{"formula": "Na₂ReNCl₄", "sg": "Imm2", "xc": "rev-vdW-DF2", "energy of formation [eV per atom]": -1.1}
{"formula": "Li₆Zn₅Si₂", "sg": "R3m", "xc": "r²SCAN+rVV10", "density [g/cm³]": 4.03, "cohesive energy [eV/atom]": 2.38, "states at Fermi level [per eV per atom]": 0.13}